- Sr2AlNbO6 (strontium aluminum niobate) in #123: PBEsol Debye temperature derived from elastic moduli 660.7 K